Crystal  Functional  Remark  Γ_hop per path in the second easiest direction at 25 °C [s⁻¹]  Γ_hop per path in the second easiest direction at 100 °C [s⁻¹]  Γ_hop per path in the second easiest direction at 250 °C [s⁻¹]  Γ_hop per path in the second easiest direction at 400 °C [s⁻¹]
single Cu adatom on clean InAs(110)  transition-state theory on rev-vdW-DF2 with r2SCAN+rVV10's prefactor  the same calculation in r2SCAN+rVV10 missed its lab check on barriers; the adatom is metastable, as it's lower once it enters or rearranges the surface  0.0057  4.7  9800  680000
single Au atom adsorbed on the H-passivated Si(100)-2×1 surface with one H per dimer atom  transition-state theory on HSE06//r2SCAN+rVV10  the same calculation in r2SCAN+rVV10 missed its lab check on barriers; it has partly or wholly broken a bond of the surface; the prefactor is assumed, and may be tenfold off  1.7e-08  0.00029  21  11000